At the rigid-ion Morse (force field) level, θ-alumina [C2/m, No. 12] shows a lowest optical phonon at the zone centre (negative if imaginary) of 179.7 cm⁻¹. According to PET-OMat-S (machine-learned potential), CoCuAl2 [P4/mmm, No. 123] has a lowest optical phonon at the zone centre (negative if imaginary) of 148.6 cm⁻¹. At the PET-OMat-S (machine-learned potential) level, Cr3Ge2 [P-6m2, No. 187] shows a lowest optical phonon at the zone centre (negative if imaginary) of 109.2 cm⁻¹. At the DFT-LDA level, In2GaP2Bi [P3m1, No. 156] shows a lowest optical phonon at the zone centre (negative if imaginary) of 35.74 cm⁻¹. According to optB88-vdW, Sn3SSe5 [P3m1, No. 156] has a lowest optical phonon at the zone centre (negative if imaginary) of 20.86 cm⁻¹. According to MACE-MPA-0 (machine-learned potential), 4H-silicon carbide (-1% [11-20] uniaxial strain) has a lowest optical phonon at the zone centre (negative if imaginary) of 184.3 cm⁻¹. According to DFT (PBEsol), B20 CoGe [P213] (at 4 GPa) has a lowest optical phonon at the zone centre (negative if imaginary) of 148.0 cm⁻¹. Experimentally, Si3N4 (phase not stated) has an electronic permittivity of 4. At the DFT (PBE) level, willemite-II Si3N4 [I-43d] shows a lowest optical phonon at the zone centre (negative if imaginary) of 277.0 cm⁻¹ and a mean electronic relative permittivity of 4.692. At the PET-OMat-S (machine-learned potential) level, Ge9Si [R3m, No. 160] shows a lowest optical phonon at the zone centre (negative if imaginary) of 45.21 cm⁻¹. At the DFT (PBE) level, VZn3 [Pm-3m, No. 221] (biaxially strained by -4.5% in the (001) plane, cell otherwise fixed) shows a lowest optical phonon at the zone centre (negative if imaginary) of 170.1 cm⁻¹. According to DFT (PBEsol), MgHgH3F [Amm2, No. 38] has a lowest optical phonon at the zone centre (negative if imaginary) of -902.9 cm⁻¹. According to GFN1-xTB (tight binding), WMoS2Se2 [P3m1, No. 156] (-1% equibiaxial strain in (0001)) has a lowest optical phonon at the zone centre (negative if imaginary) of 15.23 cm⁻¹.